At the DFT (r2SCAN) level, monoclinic Ga$_{8}$Cu$_{2}$Pd (C2/m, no. 12) shows an unscreened Drude plasma energy of 6.85 eV, an unscreened plasma energy (minimum over polarisation directions) of 5.97 eV, a lowest plasmon excitation energy of 14.02 eV, a −ε$_{1}$/ε$_{2}$ at 633 nm of 0.96, an α$_{s}$ (opaque sample) of 19 % and a VLT (10 nm film) of 13 %.

At the DFT (r2SCAN) level, tetragonal FeMg$_{3}$Y$_{4}$ (P4/mmm, no. 123) shows an average Bader charge of Y of 1.08 e, an average Bader charge of Mg of -0.78 e and an average Bader charge of Fe of -1.99 e.

According to hybrid DFT (HSE06), SrHfF6 (Fm-3m) has a computed minimum direct energy gap of 9.28 eV, a computed band-gap energy (incl. SOC) of 9.27 eV and a computed SOC-corrected minimum direct gap of 9.27 eV.

According to r2SCAN+rVV10, tetragonal AlAuTe$_{2}$ (P4$_{2}$/m, no. 84) has a C16 of 1.3 GPa.

According to r2SCAN+rVV10 shifted to the HSE06 gap, trigonal Sn$_{2}$PbRb$_{3}$Cl$_{9}$ (P$\bar{3}$m1, no. 164) has a refractive index perpendicular to the c axis at 589 nm of 2.32 and a refractive index at 589 nm for light polarized along c of 2.37.

At the DFT (r2SCAN) level, monoclinic ordered K$_{0.2}$Na$_{0.8}$F (C2/m, no. 12) shows a convex hull distance ΔE$_{hull}$ of 34 meV per atom, a cohesive energy of 3.87 eV/atom and a density of 2.79 g/cm^3.

According to DFT (r2SCAN), hexagonal SnCoMg$_{14}$ (P$\bar{6}$m2, no. 187) has a magnetic moment of 0.00 Bohr magnetons per atom.

According to DFT (r2SCAN), monoclinic Mg$_{4}$Ca$_{5}$ (C2/m, no. 12) has a volume-normalized absorption cross section of a small nanosphere in water (400–700 nm) of 46 μm²/μm³ and a volume-normalized absorption cross section of a small nanosphere in water (700–1350 nm) of 4.2 μm²/μm³.

According to r2SCAN+rVV10, BiTe2 (C2/m) has an average Bader charge of Bi of 0.76 e and an average Bader charge of Te of -0.38 e.

According to DFT (r2SCAN), Ag6AuSn (Pmm2) has a C44 of 23.5 GPa, a C55 of 21.8 GPa and a C66 of 21.8 GPa.

At the DFT (r2SCAN) level, SrAlSbO5 (C2/c) shows an Al 3p orbital occupancy per atom of 0.7, an occupied Al 3p band center relative to the valence band maximum of -3.01 eV, a Sb 5s orbital occupancy per atom of 0.7, an occupied Sb 5s band center relative to the valence band maximum of -8.06 eV, a Sb 5p orbital occupancy per atom of 1.1 and an occupied Sb 5p band center relative to the valence band maximum of -4.59 eV.

According to r2SCAN+U+rVV10 shifted to the HSE06 gap, trigonal NpFeBr$_{6}$ (P$\bar{3}$1m, no. 162) has a refractive index perpendicular to the c axis at 589 nm of 2.00 and a refractive index at 589 nm for light polarized along c of 2.20.